O-vacancy defect close to the Al2O3 (amorphous)/ZnO(11-20) heterointerface, 1.7 Å into the amorphous Al2O3 from interface 1, total charge 0, reaction: the O vacancy + H2 → 2 H on its cations by HISS (remark: one path at one site in one model; the products have a lower arrangement; not checked against measurements) => energy of the final state relative to the neutral site alone and H2 in the gas -0.25 eV
a regular Si-O bond near the interface of Si4O5N2 on Si(001), 1.4 Å into the amorphous Si4O5N2 from interface 1, total charge 0, reaction: among the atoms of Si-O + H2, a step that breaks H-H and forms Si-H and O-H by r²SCAN+rVV10 (remark: one path at one site in one model; the products have a lower arrangement; not checked against measurements) => energy of the final state relative to the neutral site alone and H2 in the gas 1.50 eV
O vacancy close to the o-HfO2(100)/a-SiO2 heterointerface, 5.8 Å into the orthorhombic HfO2 from interface 1, total charge 0, reaction: among the atoms of the O vacancy + H2, a step that breaks Hf-H and forms Hf-H and Hf-H by RPBE (remark: one path at one site in one model; not checked against measurements) => energy of the final state relative to the neutral site alone and H2 in the gas -0.75 eV